Computed values

At the rev-vdW-DF2 level, the band of the Ge-H stretch of GeH bonded to three Ge (2 modes per cell) at the reacting site before the step Ge-H* + HfCl4 → Ge-HfCl3* + HCl on Ge(100)-(2×1) with the dangling bond of each dimer atom saturated by H (A_cell = 1.3 nm²) shows an intensity-weighted mean harmonic frequency of 1965 cm^-1.